{"formula": "TiSi2", "sg": "Cmcm", "case": "N trapped at a vacancy of Si, the lowest of the inequivalent Si sites, N next to 3 Si and 2 Ti", "xc": "r²SCAN", "Bader charge of N [e]": -2.31, "Bader volume of N [Å³]": 11.8}
{"formula": "ZnO (zinc oxide)", "case": "point defect P(O), N↑ − N↓ equivalent to 0 μB at q = +5 and 1 μB at q = +4, higher-lying local minimum at q = +5", "xc": "DD-r2SCAN", "remark": "it has rearranged away from the named sites; the same atoms are lower as another defect; one charge is never the lowest (negative U); an unsure charge correction; from an extrapolated curve; such barriers missed their lab check, and real ones can be far lower", "classical capture barrier from the configuration-coordinate curves (electron capture at charge +5) [eV]": 0.06, "Marcus capture barrier (electron capture at charge +5) [eV]": 0.04, "Marcus capture barrier (hole capture at charge +4) [eV]": 0.04}
{"formula": "non-polar orthorhombic (Pbcn) HfO2 with La on 12.5% of the cation sites and compensating vacancies on 3.12% of the O sites, with the dopants filling adjacent cation planes in turn, normal to the polar phase's c axis", "case": "Hf28La4O62 supercell, zero stress", "xc": "HSE06 on r2SCAN+rVV10 geometries", "remark": "not checked against measurements", "calculated band gap (counting any defect levels) [eV]": 5.04}
{"formula": "amorphous ternary oxide containing indium and zinc in a mole ratio of 1 to 3", "case": "Zn atom (bonded to 4 O; 2.93 Å from the defect) at an O vacancy (charge +2; the missing O was bonded to 2 In and 2 Zn; nearest metals Zn at 2.3 Å, Zn at 2.4 Å, In at 2.5 Å, In at 2.6 Å and Zn at 2.9 Å)", "xc": "r²SCAN", "remark": "not checked against measurements; a learned potential made the glass; without the cell's charged background, about 0.2 eV higher per unit of positive charge; with the core hole its sign may differ", "initial-state Zn 1s binding-energy shift (relative to its element's mean in the defect-free film) [eV]": 0.10, "initial-state Zn 1s binding-energy shift (relative to the same atom without the defect) [eV]": -0.04}
{"formula": "gaseous Co(allyl)(CO)", "case": "name: (allyl)(carbonyl)cobalt", "xc": "binary-encounter-Bethe (BEB) theory on G0W0 levels//ωB97X-D3(BJ)", "remark": "not checked against measurements", "total electron-impact ionization cross section at 8 eV [Å²]": 0.111, "total electron-impact ionization cross section at 10 eV [Å²]": 0.653, "total electron-impact ionization cross section at 12 eV [Å²]": 1.38, "total electron-impact ionization cross section at 15 eV [Å²]": 2.77, "total electron-impact ionization cross section at 20 eV [Å²]": 5.67, "total electron-impact ionization cross section at 30 eV [Å²]": 10.2}
{"formula": "hexagonal TaN (tantalum nitride)", "sg": "P-62m", "case": "point defect Ag(i)", "xc": "r²SCAN", "remark": "not checked against measurements; may not be converged with the cell's size; it pushes an atom of N off its site", "solution energy (against bulk Ag) [eV]": 10.40}
{"formula": "adsorbed NH2 on Ru(0001) with preadsorbed Cl at 6.9 atoms/nm²", "case": "cell cross-section 1.02 nm^2", "xc": "r2SCAN+rVV10//rev-vdW-DF2", "remark": "the same calculation in rev-vdW-DF2 missed its lab check on clean surfaces", "formation energy (against NH3(g) and H2(g)) [eV]": -0.17, "change in adsorption energy from the clean surface (positive if weaker) [eV]": 0.64}
{"formula": "amorphous InGaZnO_x (In/Ga/Zn molar ratio 4/2/3)", "case": "O atom (of those within 4 Å) whose 1s level changes most at an O vacancy (charge 0)", "xc": "HSE06 ΔSCF on r2SCAN geometries", "remark": "not checked against measurements; a learned potential made the glass; some sites may ionize in a larger cell; some sites include a lasting rearrangement of the glass", "core-level O 1s binding-energy shift (relative to its element's mean in the defect-free film, mean over the 4 sites where it's bonded to 1 In, 1 Ga and 1 Zn) [eV]": -0.48}
{"formula": "Ti(0001)-supported Zn5 cluster", "case": "lowest-energy structure found, unreacted with the surface", "xc": "GGA-PBEsol", "remark": "the same calculation in r2SCAN+rVV10 missed its lab check; a larger cell may hold a lower, longer shape; the program warned about an electronic state; the slab's magnetism may be an artefact", "binding energy per atom against isolated adatoms (positive if bound) [eV]": 0.11, "energy to detach one atom as an isolated adatom [eV]": 0.22, "energy per atom relative to the bulk metal [eV]": -0.39, "binding energy per atom against free atoms (positive if bound) [eV]": 1.98, "energy to split into adsorbed clusters of 3 and 2 atoms [eV]": 0.28}
{"formula": "alpha-quartz SiO2", "case": "As(Si)–S(O) complex, charge 0, spin 1/2, about C1 symmetry, nucleus: S with 1 Si at 2.07 Å and 1 As at 2.34 Å, part of the defect and with the most spin", "xc": "PBEsol on HSE06 geometries", "quadrupole coupling eQVzz/h of ³³S [MHz]": 26.2, "net spin on the atom (in its Voronoi cell) [electrons]": 0.414}
{"formula": "cyclo[CCHCHCHCH] adsorbed on Si-terminated MnP-type RhSi(011) (axes b < a < c) precovered with 15.2 Si per nm²", "case": "1.58 nm² cell", "xc": "rev-vdW-DF2", "remark": "this method missed its lab check on clean surfaces", "formation energy (against CH4(g) and H2(g)) [eV]": 5.21, "change in adsorption energy from the clean surface (positive if weaker) [eV]": -0.37}
{"formula": "amorphous InGaZnO_x (In/Ga/Zn molar ratio 1/3/6)", "case": "O atom (bonded to 2 Ga and 1 Zn; 3.13 Å from the defect) at an O vacancy holding one H (charge -1; as H on metal; the missing O was bonded to 1 Ga and 3 Zn; nearest metals Zn at 1.7 Å, Ga at 1.8 Å, Zn at 2.1 Å, Zn at 2.1 Å and Ga at 3.4 Å)", "xc": "HSE06 on r2SCAN geometries", "remark": "such values missed their lab check; a learned potential made the glass; it may ionize in a larger cell; metals trap two of the electrons, and in HSE06 such forms are almost never as stable as charge +1", "quadrupole coupling C_Q of ¹⁷O [MHz]": 5.21}
{"formula": "180° domain wall of (010) orientation in Hf0.929Ce0.071O2 in its polar orthorhombic Pca2_1 structure", "case": "tetragonal distortion pattern reversed across the wall, polar layers aligned, Pbca-like at the wall, single random configuration of 168 sites", "xc": "HSE06 on r2SCAN+rVV10 geometries", "remark": "not checked against measurements", "wall energy [mJ/m²]": -20}
{"formula": "hydroxylated anatase TiO2(001), OH_t density = 4.7 nm⁻² (t = terminal)", "case": "reaction O-H* + O-Ti(OtBu)3* → (O)2Ti(OtBu)2* + tBuOH (later ligand exchange; following O-H* + Ti(OtBu)4 → O-Ti(OtBu)3* + tBuOH; the grafted Ti is bonded to one O and one OH of the surface), periodic surface cell, 1.28 nm²", "xc": "transition-state theory on r2SCAN+rVV10", "remark": "this method missed its lab check on barriers; the products lie above the transition state", "log10 of the rate constant of crossing the barrier in s⁻¹ (100 °C)": 11.4, "log10 of the rate constant of crossing the barrier in s⁻¹ (200 °C)": 11.7, "log10 of the rate constant of crossing the barrier in s⁻¹ (300 °C)": 11.9, "log10 of the rate constant of crossing the barrier in s⁻¹ (400 °C)": 12.1}
{"formula": "monoclinic ZrO2", "case": "point defect Pt(Zr), N↑ − N↓ equivalent to 1 μB at q = -3 and 0 μB at q = -4, higher-lying local minimum at q = -4", "xc": "r²SCAN", "remark": "one charge is never the lowest (negative U); it has rearranged away from the named sites; from an extrapolated curve; such barriers missed their lab check, and real ones can be far lower", "Marcus capture barrier (electron capture at charge -3) [eV]": 0.19}
{"formula": "amorphous InGaZnO_x (In/Ga/Zn molar ratio 5/1/3)", "case": "In atom (neighbours O at 2.10, 2.13, 2.13, 2.18, 2.27 and 2.31 Å; nearest metal Zn at 3.13 Å), defect-free quenched configuration #5", "xc": "r²SCAN", "remark": "not checked against measurements; a learned potential made the glass", "initial-state In 1s binding-energy shift (relative to its element's mean in the defect-free film) [eV]": -0.45}
{"formula": "a 5-layer stack of BN in Ab Bc Ca Bc Ca stacking", "case": "sites lettered from the bottom, anions in capitals", "xc": "rev-vdW-DF2", "remark": "not checked against measurements; this method probably binds layers somewhat too strongly", "interlayer binding energy (per interface) [meV/Å²]": 21.32}
{"formula": "gas-phase ligand exchange MoCp2Cl2 + AlCl3 → MoCpCl3 + AlCpCl2", "xc": "PBE0-D3(BJ)//ωB97X-D3(BJ)", "remark": "not checked against measurements; one step's saddle wasn't found in DFT", "transition-state enthalpy at 298 K (relative to the separated reactants, triplet path, step 1 of 2) [kJ/mol]": 36.8}
{"formula": "the aqueous cleavage of the Si-O bond of SiF-O at a bridgehead of the cage Si(OSiH2O)3SiH (a cluster model of SiO2) by HF with H3O⁺", "case": "3 further explicit waters, etchant at 1 mol/L, its parts already together, associative path", "xc": "r2SCAN-D4/SMD//B3LYP-D4", "remark": "this method missed its lab check", "Gibbs energy of the reactant complex relative to the separated reactants (25 °C) [kJ/mol]": 36.4, "Gibbs energy of the first transition state relative to the separated reactants (Si-F forms and H transfer, 25 °C) [kJ/mol]": 67.6, "Gibbs energy of the first intermediate relative to the separated reactants (adduct, 25 °C) [kJ/mol]": 54.6, "Gibbs energy of the second intermediate relative to the separated reactants (adduct, 25 °C) [kJ/mol]": 51.3, "Gibbs energy of the product complex relative to the separated reactants (25 °C) [kJ/mol]": 12.2}
{"formula": "SiH3CH3 adsorbed on Si-terminated PtSi(011) (axes b < a < c) precovered with 3.8 CH3 per nm²", "case": "cell cross-section 1.58 nm^2", "xc": "r2SCAN+rVV10//rev-vdW-DF2", "remark": "the same calculation in rev-vdW-DF2 missed its lab check on clean surfaces", "adsorption energy (negative if bound) [eV]": -0.34, "change in adsorption energy from the clean surface (positive if weaker) [eV]": -0.02}
{"formula": "monoclinic HfO2", "sg": "P21/c", "case": "N on O's site next to N on O's site, on the O site with 4 Hf neighbours at a mean 2.20 Å and the O site with 4 Hf neighbours at a mean 2.20 Å, net spin 0 μB at charge 0 and 1 μB at charge -1, in a metastable form at charge 0", "xc": "DD-r2SCAN", "remark": "one charge is never the lowest (negative U); a lower electronic state was found; the carrier changes its orbital on the way; from an extrapolated curve; such barriers missed their lab check, and real ones can be far lower", "classical capture barrier from the configuration-coordinate curves (electron capture at charge 0) [eV]": 0.00}
{"formula": "second transition state in the aqueous cleavage of the Ge-Ge bond of Ge(GeH3)(OH)F-GeH3 (a cluster model of germanium) by HF", "case": "3 further explicit waters, etchant at 1 mol/L, associative path; at this point: Ge-Ge breaks", "xc": "ωB97M-V/SMD//B3LYP-D4", "Ge-Ge Wiberg bond order (bond to the leaving group)": 0.07, "intrinsic atomic orbital charge on the central Ge [e]": 1.40, "intrinsic atomic orbital charge on the leaving Ge [e]": -0.37}
{"formula": "an O vacancy with 2 N in place of 2 O beside it near the interface of orthorhombic HfO2(100) on amorphous SiO2", "case": "0.7 Å into the orthorhombic HfO2 from interface 1", "xc": "HSE", "remark": "one site in one model; shallow levels aren't counted; involves a charge at which two N have bonded as N2 or its anion; the defect moves or rebonds away from this site; includes a wider rearrangement of the stack; its depth differs with its charge", "stable charge with the Fermi level at the VBM of orthorhombic HfO2 [e]": 6, "stable charge with the Fermi level at the CBM of orthorhombic HfO2 [e]": -2}
{"formula": "amorphous ternary oxide containing gallium and zinc in a mole ratio of 1 to 5", "case": "O atom (of those within 4 Å) whose 1s level changes most at an O vacancy holding one H (charge +1)", "xc": "LAK ΔSCF on r2SCAN geometries", "remark": "not checked against measurements; a learned potential made the glass; without the cell's charged background, about 0.2 eV higher per unit of positive charge; some sites include a lasting rearrangement of the glass", "core-level O 1s binding-energy shift (relative to its element's mean in the defect-free film, mean over 22 sites) [eV]": 0.16, "core-level O 1s binding-energy shift (relative to its element's mean in the defect-free film, lowest of 22 sites) [eV]": -0.63, "core-level O 1s binding-energy shift (relative to its element's mean in the defect-free film, highest of 22 sites) [eV]": 0.94, "core-level O 1s binding-energy shift (relative to its element's mean in the defect-free film, mean over the 7 sites where it's bonded to 1 Ga and 2 Zn) [eV]": -0.08, "core-level O 1s binding-energy shift (relative to its element's mean in the defect-free film, mean over the 7 sites where it's bonded to 1 Ga and 3 Zn) [eV]": 0.62, "core-level O 1s binding-energy shift (relative to its element's mean in the defect-free film, mean over the 4 sites where it's bonded to 3 Zn) [eV]": -0.47}